Task: estimate the r²SCAN result for an In atom (neighbours O at 2.14, 2.14, 2.17, 2.25, 2.28 and 2.47 Å; nearest metal Zn at 3.02 Å; 5.07 Å from the defect) at an O vacancy (charge +1; the missing O was bonded to 1 In and 2 Ga; nearest metals Ga at 1.7 Å, In at 2.2 Å, Ga at 2.5 Å, Zn at 3.0 Å and Ga at 3.5 Å) in amorphous InGaZnO4 of low density (5.53 g/cm³) (remark: not checked against measurements; a learned potential made the glass; it may ionize in a larger cell; this method's Ga and In couplings were 30 to 70% too small in two measured radicals; the isotropic part lacks core polarization; this form is never the stable one in HSE06).
Answer: isotropic hyperfine interaction with the indium-115 nucleus 55.2 MHz, ¹¹⁵In HFCC (smallest-magnitude principal component) 54.0 MHz, ¹¹⁵In hyperfine coupling tensor principal component (intermediate in magnitude) 54.1 MHz and principal hyperfine parameter A$_{ii}$ of ¹¹⁵In (largest in magnitude) 57.5 MHz